At the r²SCAN shifted to the HSE06 gap level, SrZnOTe [Cmc2_1, no. 36] shows a refractive index at long wavelengths of 2.29, an electronic permittivity of 5.24, a refractive index at 589 nm of 2.43, a birefringence at long wavelengths of 0.159, a birefringence at 589 nm of 0.202 and a Abbe number of 12.